First-principles data

compound	case	functional	remark	result
CH₃C(CH)CH on Si-terminated h-MoSi₂(10-11)	-	RPBE//rev-vdW-DF2	the same calculation in rev-vdW-DF2 missed its lab check	formation energy relative to CH₄(g) and H₂(g) 4.22 eV
interstitial fluorine in amorphous gallium zinc oxide (Ga:Zn = 1:1)	at a site where it rests at charge -1 as a fluoride ion, with F bonded to Ga at 1.88 Å, Zn at 2.15 Å, Fermi level at the conduction band minimum, against ½F2	DD-PBE0	a learned potential made the glass; not checked against measurements; one site in one model	formation energy in charge state -1 -4.45 eV
one N atom replacing one O atom in amorphous In-Ga-Zn oxide (In:Ga:Zn atomic ratio 1:1:4)	at an O site originally bonded to Zn at 1.90 Å, Zn at 1.91 Å, In at 2.07 Å, Fermi level at the conduction band minimum, against ½N2 and ½O2	DD-PBE0	a learned potential made the glass; not checked against measurements, and a related check on crystals missed; one site in one model; may include the glass's own relaxation	formation energy in charge state -1 3.34 eV
CHC(CF₃)O/Rh(211)	-	RPBE//rev-vdW-DF2	the same calculation in rev-vdW-DF2 missed its lab check	E_form using CH₄, H₂O, HF and H₂ gases as references 6.35 eV
W self-adatom on the (310) face of BCC W	in a larger cell of 156 sites, ideal cut	PBEsol	not checked against measurements	formation energy, with the bulk as the reference state 0.29 eV
CH3O adsorbed on Al-terminated Al3Ti(110)	-	r2SCAN+rVV10//rev-vdW-DF2	the same calculation in rev-vdW-DF2 missed its lab check	formation energy w.r.t. CH₄(g) + H₂O(g) + H₂(g) -0.23 eV
an interstitial N2 molecule in amorphous In-Ga-Zn oxide (In:Ga:Zn = 3:1:1)	mean over sites beside voids, Fermi level at the conduction band minimum, against N2 gas	DD-PBE0	a learned potential made the glass; not checked against measurements; without dispersion	formation energy in charge state 0 1.19 eV
N on O's site in amorphous In-Ga-Zn oxide (In:Ga:Zn = 2:1:1)	at an O site originally bonded to Ga at 1.79 Å, Zn at 1.93 Å, In at 2.08 Å, Fermi level at the conduction band minimum, against ½N2 and ½O2	DD-PBE0	a learned potential made the glass; not checked against measurements, and a related check on crystals missed; one site in one model	formation energy in charge state +1 5.64 eV; formation energy in charge state -1 4.28 eV